Calculated properties

Q: What does r²SCAN, with a core hole give for InSiHSe4 (P2_1, no. 4) (element: Se)?
A: The average Se 3d5/2 binding energy (core-hole method) is 53.89 eV and the largest Se 3d5/2 core-level shift between any two sites is 2.28 eV.

Q: What does r²SCAN, with a core hole give for TiH2Se4 (P21) (element: Se)?
A: The average Se 3d5/2 binding energy (core-hole method) is 54.27 eV and the largest Se 3d5/2 core-level shift between any two sites is 1.80 eV.